DFT results

Cu3TiO4 (space group C2/m); r2SCAN+U; EFG Vzz (Ti) -2.94 ×10²¹ V/m²; asymmetry parameter of the electric field gradient at Ti 0.65; magnitude of CQ(Ti) 17.5 MHz; highest Ti NQR frequency 3.59 MHz